| Crystal | Space group | Case | Method | Density of electronic states g(E) within roughly 0.4 eV on either side of the Fermi level [states/eV per atom] | Spin polarization near the Fermi level [%] | M_tot per cell [μ_B] | Maximum spin magnetic moment on a single atom [μ_B] |
|---|---|---|---|---|---|---|---|
| Fe4 Mn1 O8 Zn1 | F-43m, No. 216 | neutral Fe vacancy defect, 28 atoms/cell | DFT-PBEsol | 0.737 | -60.61 | 19.72 | 3.481 |